Calculations on a Si dangling bond backed by three C near the nitrided SiO2/4H-SiC interface on the polar faces (0.7 Å into the 4H-SiC from interface 1, the Si face, (0001), of 4H-SiC against nitrided SiO2, total charge +1, reaction: Si-H + H on an anion → bare Si + H2) with HSE06 (remark: one path at one site in one model; this method missed its lab check) yield an activation barrier in the forward direction of 1.16 eV, a reverse energy barrier of 0.09 eV and an energy difference between final and initial states, E_f − Ei of 1.08 eV.